Calculated properties

* HF attack on GeF3-H with Ge–H cleavage in water, microsolvated by 3 extra waters, 1 mol/L etchant, associative route: ωB97M-V/SMD//B3LYP-D4 (remark: this method missed its lab check; the change with temperature is unreliable; ωB97M-V's barriers for Ge and SiGe are far above those from measured etch rates) Gibbs energy of activation at 80 °C taken as the largest increase from the reactants or any preceding minimum 94.0 kJ/mol, log10 of the Eyring rate constant per bond (s⁻¹) at 80 °C and 1 M etchant -1.0
* zinc-blende InP [F-43m], interstitial H, net spin 1 μB at charge 0 and 0 μB at charge -1, in a metastable form at charge 0: r²SCAN (remark: one charge is never the lowest (negative U); from an extrapolated curve; such values missed their lab check) lattice relaxation energy in charge state 0, starting from the relaxed structure of charge state -1 0.38 eV, Huang-Rhys parameter for charge state 0, from the relaxed geometry of charge state -1 32
* gaseous CH3CH2SSCH2CH2: ωB97M-V//ωB97X-D3(BJ) (remark: not checked against measurements) adiabatic electron affinity (optimised anion fragmented but still loosely held together) 2.17 eV
* Al7BN8 [Cm], interstitial Cl, an ordered alloy: r2SCAN with HSE06 band edges (remark: a lower state may be missing) minimum stable charge state -1 e
* amorphous In-Ga-Zn oxide (In:Ga:Zn = 10:1:1), In atom (bonded to 5 O; to 6 O without the defect; 2.29 Å from the defect) at an O vacancy (charge +2; the missing O was bonded to 4 In; nearest metals In at 2.3 Å, In at 2.4 Å, In at 2.4 Å, In at 2.8 Å and In at 3.4 Å): HSE06 on r2SCAN geometries (remark: such values missed their lab check, which had only other elements; a learned potential made the glass) C_Q(¹¹⁵In) 304 MHz
* gaseous VOCl2, name: dichlorooxovanadium: ωB97M-V//ωB97X-D3(BJ) V 3d weight in the excess-electron MO of the relaxed anion 86 %, Cl 3p weight in the excess-electron MO of the relaxed anion 12 %, r_rms of the extra electron's orbital in the relaxed anion 1.2 Å
* one Cu atom on free-standing graphene with a Stone-Wales defect: HSE06+rVV10 on r2SCAN+rVV10 geometries (remark: not checked against measurements) E_b for penetration through the sheet, from the landing site 4.97 eV
* polar Pca2₁ Hf0.5Zr0.5O2 containing Tm on 18.8% of cation sites together with compensating O-site vacancies on 4.69% of O sites, σ = 0, single SQS configuration, Hf13Zr13Tm6O61: r²SCAN (remark: not checked against measurements; the polar phase is strongly distorted) orientationally averaged ε_∞ 4.65
* gaseous HfMe(NMe2)2, name: bis(dimethylamido)(methyl)hafnium: ωB97M-V//ωB97X-D3(BJ) Hf 5d weight in the excess-electron MO of the relaxed anion 48 %, Hf 6s weight in the excess-electron MO of the relaxed anion 34 %, added-electron orbital character not attributable to occupied free-atom shells (geometry-optimized anion) 10 %, r_rms of the extra electron's orbital in the relaxed anion 2.5 Å
* isolated neutral Au–Tl diatomic system, CM-frame energies, classical scattering off the repulsive wall of the lowest electronic state found: scalar-relativistic Hartree-Fock (remark: not checked against measurements) diffusion cross section at 100 eV 6.27 Å², diffusion cross section at 300 eV 4.14 Å², diffusion cross section at 1000 eV 2.42 Å², diffusion cross section at 3000 eV 1.40 Å²
* the gas-phase reaction InMe2Et → InHMe2 + C2H4: transition-state theory on ωB97M(2)//PBE0-D3(BJ) (remark: not checked against measurements) decadic logarithm of k∞ in s⁻¹ at a temperature of 200 °C -5.5, decadic logarithm of k∞ in s⁻¹ at a temperature of 300 °C -2.4, decadic logarithm of k∞ in s⁻¹ at a temperature of 400 °C -0.2
* reaction Al(acac)(CH3)* → Al(acac)* + CH3* on Al/Ir-terminated IrAl(110), acac: acetylacetonate: rev-vdW-DF2 d(Al–C) at the transition state for the bond being cleaved 3.54 Å, rigid-slab imaginary frequency at the first-order saddle point, given as a positive number 190 1/cm, net QTAIM charge on the adsorbate in the transition state 0.85 e, ZPE correction to the forward barrier -0.03 eV
* HfZrO4 [Pc], substitutional W on the Hf site, spin-polarized, total moment 2 μB at charge state 0 and 3 μB at charge state -1: DD-r2SCAN (remark: the host also self-traps holes; from an extrapolated curve; such barriers missed their lab check, and real ones can be far lower) E_b (Marcus), hole capture, q = -1 2.43 eV
* a 3-atom Sb cluster on W(110), unreacted with the surface: r2SCAN+rVV10 (remark: this method missed its lab check) energy of the heaped or upright form less the flat-lying form 3.22 eV
* glassy Ga2O3, O atom (bonded to 4 Ga; to 3 Ga without the defect; 3.32 Å from the defect) at an O vacancy (charge +2; the missing O was bonded to 3 Ga; nearest metals Ga at 2.2 Å, Ga at 2.3 Å, Ga at 2.7 Å, Ga at 3.3 Å and Ga at 3.8 Å): LAK on r2SCAN geometries (remark: such values missed their lab check; a learned potential made the glass) C_Q (e²qQ/h) of ¹⁷O 1.76 MHz
* MgSiO3 with an amorphous structure, reaction Si-O + NH3 → Si-NH2 + H-O of one molecule with one Si-O bond, at one 1.61 Å bond picked as typical, with the attacked Si bonded to 4 O, and the leaving O to 1 Si and 3 Mg at angles of 82°, 99° and 113° to the bond, before the molecule comes: r2SCAN+rVV10 (remark: a learned potential made the glass) Bader charge on Si at the site of attack 3.22 e, Bader charge on the leaving O atom -1.63 e
* Ga(NMe2)3 adsorbed on hydroxylated wurtzite ZnO(0001), with 5.6 bridging OH per nm², coverage 0.92 per nm², intact: r2SCAN+rVV10 (remark: the slab has an unscreened polarization field; a bond of the surface opens) Bader charge on the adsorbate (net, positive for electron loss) 0.05 e, E_vac(after adsorption) − E_vac(before adsorption) 0.61 eV
* Li [Im-3m], r2SCAN structure: LAK product of bulk resistivity and electron mean free path, ρ₀λ, for constant mean free path 9.66 ×10⁻¹⁶ Ω m²
* α-cristobalite SiO2(101) with 4.9 Q3 silanols (single Si-OH) per nm², reaction O-Hf(NEtMe)3* + NH2 → O-Hf(NEtMe)2(NMeCHMe)* + NH3 (hydrogen abstraction by a radical; following O-H* + Hf(NEtMe)4 → O-Hf(NEtMe)3* + HNEtMe; the grafted Hf is bonded to one O and one OH of the surface), 1.63 nm² supercell: RPBE//r2SCAN+rVV10 (remark: not checked against measurements) pre-reaction adsorption energy, negative when bound -0.04 eV, energy of the separated products relative to the separated reactants -1.00 eV, ΔE_rxn from the separated reactants to the adsorbed products, prior to desorption -0.97 eV, energy needed to release the adsorbed product into the gas phase -0.03 eV
* CH2 + Cl channel of gas-phase CH2Cl dissociation: ωB97M-V//ωB97X-D3(BJ) (remark: not checked against measurements) 0 K bond dissociation energy 4.10 eV
* gaseous MgCp2, name: bis(cyclopentadienyl)magnesium: ωB97X-D3(BJ) net Hirshfeld charge on the Mg atom 0.49 e, Hirshfeld group charge q(Cp) per ligand -0.24 e
* beta-Si3N4, substitutional Hg on the Si site, spin-polarized, total moment 1 μB at charge state -1 and 0 μB at charge state -2: r²SCAN (remark: such energies were too low in their lab check) vertical transition energy for radiative electron capture, initial charge state -1 3.35 eV, vertical defect-to-conduction-band transition energy, initial charge -2 4.31 eV, vertical luminescence energy for valence-band hole capture, initial defect charge -2 0.68 eV, E_abs for hole photoemission to the valence band from q = -1 (vertical) 1.64 eV
* pristine RuAl(110), C atom (bonded to H, 2 C and Zr; one of 5 alike) of intact adsorbed ZrCp(NMe2)3, adsorption density 1.00 nm⁻²: r2SCAN ΔSCF on r2SCAN+rVV10 geometries (remark: not checked against measurements) initial-state part of the C 1s shift (relative to C bonded to H, 2 C and Zr in gaseous ZrCp(NMe2)3, after adding the adsorbate-free surface's work function) 1.50 eV
* monoclinic ZrO2, substitutional Rh on the Zr site, ground-state structure at each charge state q: r²SCAN (remark: the supercell may bias an open shell's anisotropy; not checked against measurements) strain derivative of the formation energy in charge state 0 under tensile biaxial strain in the (001) plane 119 meV/%, dE_f/dε (uniaxial stress ∥ [100], tensile ε > 0, q = 0) -1 meV/%
* amorphous gallium zinc oxide with an atomic Ga:Zn ratio of 1:1, O atom (bonded to 3 Ga at 1.85 to 2.03 Å), quenched, defect-free, sample ID 1: LAK on r2SCAN geometries (remark: such values missed their lab check; a learned potential made the glass) C_Q (e²qQ/h) of ¹⁷O 4.61 MHz
* the aqueous oxidation of the Ge-Ge bond of GeH2(OH)-GeH3 (a cluster model of germanium) by H2O2, 3 further explicit waters, etchant at 1 mol/L, multistep oxidation: ωB97M-V/SMD//B3LYP-D4 (remark: this method missed its lab check; in ωB97M-V/SMD it lies below a neighboring minimum, so is no barrier from that side) free energy of TS1 with respect to the isolated reactants at 25 °C (Ge–O formation with 2 H transfers) 95.0 kJ/mol
* Mg at the Σ9 (111)/(-1-15) asymmetric [1-10] tilt boundary of an fcc Cu bicrystal, 1.00 nm² per solute atom: r²SCAN (remark: only its sign was checked against measurements) Rice-Wang strengthening energy per solute atom (positive = strengthening, negative = embrittling), solute left at its as-cleaved site -0.13 eV, ΔW_sep (solute at its as-cleaved surface site) -0.02 J m⁻²
* amorphous indium gallium oxide with an atomic In:Ga ratio of 1:5, O atom (neighbours Ga at 1.85 Å (which has 4 O), Ga at 1.95 Å (5 O), In at 2.11 Å (5 O); 2.94 Å from the defect) at an O vacancy (charge +1; the missing O was bonded to 1 In and 2 Ga; nearest metals Ga at 1.8 Å, Ga at 2.0 Å, In at 2.1 Å, Ga at 3.6 Å and Ga at 3.6 Å): LAK on r2SCAN geometries (remark: not checked against measurements; a learned potential made the glass; this form is never the stable one in HSE06) one-third of the trace of the ¹⁷O hyperfine tensor -64.0 MHz, principal value of A(¹⁷O) with the smallest magnitude -55.3 MHz, oxygen-17 principal hyperfine parameter A of intermediate magnitude -55.7 MHz, ¹⁷O HFC tensor principal value of greatest magnitude -81.0 MHz
* decomposition of surface-bound SiH2I to SiH2* and I* on Ru/Si-terminated CsCl-type RuSi (110): r2SCAN+rVV10//rev-vdW-DF2 (remark: the same calculation in rev-vdW-DF2 missed its lab check; no saddle was found on the path) forward barrier on the proposed reaction coordinate, measured from the adsorbed reactant 0.01 eV
* amorphous In-Zn oxide (In:Zn = 1:2), H that isn't a hydroxyl's at an O vacancy holding one H (charge 0; with one electron trapped on metals): LAK on r2SCAN geometries (remark: not checked against measurements; a learned potential made the glass; such forms are almost never the stable ones; most sites may ionize in a larger cell) ⟨a_iso(¹H)⟩ over 5 sites 13 MHz, minimum isotropic ¹H hyperfine coupling constant over 5 sites 9 MHz, A_iso(¹H) (maximum of 5 sites) 27 MHz, SD (1σ) of ¹H a_iso over 5 sites 8.00 MHz
* the gas-phase dissociation GeMe3(NEt2) → GeMe3 + NEt2: ωB97M-V//ωB97X-D3(BJ) (remark: not checked against measurements) 0 K bond dissociation energy 3.18 eV
* atomic Ta adlayer on Si-terminated TaSi2(10-12), supercell area of 1.53 nm²: rev-vdW-DF2 (remark: the surface itself rearranges; may be far too high, as forms that rebuild the surface were set aside) Φ at 17.0 adsorbates per nm² 4.29 eV, average QTAIM (Bader) charge per adsorbate at 17.0 nm⁻² 0.27 e, Φ at 17.7 adsorbates per nm² 4.36 eV, average QTAIM (Bader) charge per adsorbate at 17.7 nm⁻² 0.24 e